Calculations on CHNCH adsorbed on Al/Ir-terminated IrAl(110) with rev-vdW-DF2 yield a d_min(C–Ir), adsorbate C to surface Ir of 1.99 Å, an adsorbate C–H bond length of 1.10 Å and an adsorbate C–N bond length of 1.33 Å.
Calculations on cyclo[C(C)CHCHCHCH](ads) on Ir(111) with rev-vdW-DF2 yield a d_min(C–Ir), adsorbate C to surface Ir of 2.00 Å and a max. C-C bond length (adsorbate) of 1.50 Å.
With rev-vdW-DF2, we obtain for SiHCH2CHCH2 adsorbed on Si-terminated IrSi(011) (axes b < a < c) a d_min(C–Ir), adsorbate C to surface Ir of 2.18 Å, a d_min(C–Si), adsorbate C to surface Si of 1.91 Å, a d_min(Si–Ir), adsorbate Si to surface Ir of 2.36 Å, a max. C-C bond length (adsorbate) of 1.53 Å, an adsorbate C–Si bond length of 1.91 Å and an adsorbate Si–H bond length of 1.50 Å.